## RbAgCoBr5 (space group C2/c)
r2SCAN+U+rVV10 shifted to the HSE06 gap results
calculated offset of the absorption onset above the band gap: 0.01 eV
direct absorption onset at α = 10 μm⁻¹: 0.87 eV
direct-transition absorption coefficient α(589 nm): 17 per μm
ideal PCE at 0.5 μm absorber thickness (direct transitions only): 27.8 %

## Li3LaSm2Se6 (space group C2/m)
r2SCAN shifted to the HSE06 gap results
remark: 4f levels left out
calculated offset of the absorption onset above the band gap: 0.92 eV
direct absorption onset at α = 10 μm⁻¹: 3.28 eV
direct-transition absorption coefficient α(589 nm): 0.00 per μm
ideal PCE at 0.5 μm absorber thickness (direct transitions only): 2.2 %

## Li2LaYTe4 (space group P2/m)
r2SCAN+rVV10 shifted to the HSE06 gap results
calculated offset of the absorption onset above the band gap: 1.01 eV
direct absorption onset at α = 10 μm⁻¹: 2.68 eV
direct-transition absorption coefficient α(589 nm): 0.064 per μm
ideal PCE at 0.5 μm absorber thickness (direct transitions only): 7.5 %

## C10H6N2S2 (space group C2/c)
r2SCAN+rVV10 shifted to the HSE06 gap results
calculated offset of the absorption onset above the band gap: 0.68 eV
direct absorption onset at α = 10 μm⁻¹: 3.88 eV
direct-transition absorption coefficient α(589 nm): 0.00 per μm
ideal PCE at 0.5 μm absorber thickness (direct transitions only): 3.4 %

## Ca2CeThAs4 (space group P2/m)
r2SCAN+rVV10 shifted to the HSE06 gap results
calculated offset of the absorption onset above the band gap: 0.15 eV
direct absorption onset at α = 10 μm⁻¹: 1.24 eV
direct-transition absorption coefficient α(589 nm): 34 per μm
ideal PCE at 0.5 μm absorber thickness (direct transitions only): 25.6 %

## NaMn5Cl12 (space group C2/m)
r2SCAN+U+rVV10 shifted to the HSE06 gap results
calculated offset of the absorption onset above the band gap: 0.02 eV
direct absorption onset at α = 10 μm⁻¹: 0.62 eV
direct-transition absorption coefficient α(589 nm): 1.7 per μm
ideal PCE at 0.5 μm absorber thickness (direct transitions only): 13.0 %

## Na2YUTe4 (space group P2/m)
r2SCAN+rVV10 shifted to the HSE06 gap results
calculated offset of the absorption onset above the band gap: 0.12 eV
direct absorption onset at α = 10 μm⁻¹: 1.75 eV
direct-transition absorption coefficient α(589 nm): 5.1 per μm
ideal PCE at 0.5 μm absorber thickness (direct transitions only): 22.2 %

## FrAsSe3 (space group P2_1)
r2SCAN+rVV10 shifted to the HSE06 gap results
calculated offset of the absorption onset above the band gap: 0.01 eV
direct absorption onset at α = 10 μm⁻¹: 2.42 eV
direct-transition absorption coefficient α(589 nm): 0.00 per μm
ideal PCE at 0.5 μm absorber thickness (direct transitions only): 19.0 %